Calculated properties

Calculations on CdSn$_{2}$Se$_{2}$Te in P3m1 ((0001) plane strained biaxially by +3%) with PBEsol yield a lowest Γ-point phonon frequency excluding acoustic modes (imaginary reported as negative) of 32.84 cm-1.